The reaction O(surface) + F2(g) → 2 F(surface) + 1/2 O2(g) on restructured fluorinated hexagonal La2O3(0001) bearing F, with 2.5 O per nm² each replaced by 2 F (surface unit cell of 1.20 nm²) was studied in RPBE//r2SCAN+rVV10 (remark: not checked against measurements; a rebuilt layer, which a real surface needn't reach), where its mean reaction energy (from zero up to this coverage) equals -4.64 eV. Within HSE06//r2SCAN+rVV10, the reaction Br(surface) + HF(g) → F(surface) + HBr(g) on Br-capped Si(100)-(2×1) dimer surface, one Br per dimer atom, after F substitution of 1.7 Br per square nanometre (surface unit cell of 1.18 nm²) (remark: r2SCAN+rVV10 missed its lab check on metals) is found to have a mean reaction energy (from zero up to this coverage) of -0.23 eV and a mean reaction energy (from 0.8 per nm² up to this coverage) of -0.23 eV. Within r2SCAN+rVV10, the reaction 1/2 O2(g) → O(surface) on Ge(100)-(2×1), with one Cl on each dimer atom, after adsorbing 3.1 O per nm² (1.28 nm² cell) (remark: this method missed its lab check on metals; a rebuilt layer, which a real surface needn't reach) is found to have a mean reaction energy (from zero up to this coverage) of -2.48 eV and a mean reaction energy (from 1.6 per nm² up to this coverage) of -2.35 eV. The reaction HF(g) → F(surface) + 1/2 H2(g) on initially bare Cu(100), after adsorbing 15.8 F per nm² (1.01 nm² cell) was studied in RPBE//r2SCAN+rVV10 (remark: r2SCAN+rVV10 missed its lab check; a rebuilt layer, which a real surface needn't reach), where its mean reaction energy (from zero up to this coverage) equals 0.39 eV. The reaction HCl(g) → HCl(surface, split or whole) on OH/H-terminated GaN(10-10) (OH on every top Ga, H on every top N) with 4.1 HCl nm⁻² adsorbed (surface unit cell of 0.99 nm²) was studied in r2SCAN+rVV10 (remark: not checked against measurements; a rebuilt layer, which a real surface needn't reach), where its mean reaction energy (from zero up to this coverage) equals -1.20 eV and its mean reaction energy (from 2.0 per nm² up to this coverage) equals -1.17 eV. The reaction HCl(g) → HCl(surface, split or whole) on hydroxylated α-Al2O3(1-102), with 4.1 terminal OH and 4.1 bridging OH per nm², after adsorbing 6.6 HCl per nm² (1.22 nm² cell) was studied in rev-vdW-DF2//r2SCAN+rVV10 (remark: not checked against measurements; a rebuilt layer, which a real surface needn't reach; the starting surface has a lower form), where its mean reaction energy (from zero up to this coverage) equals -1.24 eV and its mean reaction energy (from 4.9 per nm² up to this coverage) equals -0.30 eV. The reaction 1/2 H2(g) → H(surface) on H/In2O3(111) (bixbyite, 20.3 atoms nm⁻² adsorbed on the clean surface) (surface unit cell of 1.78 nm²) was studied in rev-vdW-DF2//r2SCAN+rVV10 (remark: not checked against measurements; a rebuilt layer, which a real surface needn't reach; electrons probably enter the slab's conduction band, so it's sensitive to the cell and method), where its mean reaction energy (from 13.5 per nm² up to this coverage) equals 0.32 eV. The reaction 1/2 H2(g) → H(surface) on initially bare wurtzite ZnO(10-10), after adsorbing 11.9 H per nm² (1.34 nm² cell) was studied in RPBE//r2SCAN+rVV10 (remark: not checked against measurements; a rebuilt layer, which a real surface needn't reach), where its mean reaction energy (from zero up to this coverage) equals -0.24 eV and its mean reaction energy (from 8.9 per nm² up to this coverage) equals -0.33 eV. Within rev-vdW-DF2//r2SCAN+rVV10, the reaction 1/2 Cl2(g) → Cl(surface) on Cl-covered GaAs(110) at a coverage of 11.8 Cl atoms/nm², starting from the clean surface (surface unit cell of 1.35 nm²) (remark: r2SCAN+rVV10 missed its lab check on metals; a rebuilt layer, which a real surface needn't reach) is found to have a mean reaction energy (from 8.9 per nm² up to this coverage) of -1.26 eV. The reaction HBr(g) → HBr(surface, split or whole) on MgO(100) (initially clean) + 8.5 HBr(ads) per nm² (surface unit cell of 1.41 nm²) was studied in rev-vdW-DF2//r2SCAN+rVV10 (remark: not checked against measurements; a rebuilt layer, which a real surface needn't reach), where its mean reaction energy (from 5.7 per nm² up to this coverage) equals -1.21 eV. The reaction 1/2 F2(g) → F(surface) on initially clean Pd(111) after adsorption of 3.8 F atoms per nm² (surface unit cell of 0.79 nm²) was studied in r2SCAN+rVV10 (remark: this method missed its lab check; its electronic state is in doubt; r2SCAN+rVV10's magnetism here may be an artefact), where its mean reaction energy (from zero up to this coverage) equals -2.52 eV and its mean reaction energy (from 1.3 per nm² up to this coverage) equals -2.53 eV. The reaction H(surface) + HF(g) → F(surface) + H2(g) on diamond(111), with one H on each top C atom, after replacing 18.3 H per nm² by F (0.88 nm² cell) was studied in RPBE//r2SCAN+rVV10 (remark: r2SCAN+rVV10 missed its lab check on metals), where its mean reaction energy (from zero up to this coverage) equals 1.41 eV and its mean reaction energy (from 13.7 per nm² up to this coverage) equals 1.93 eV.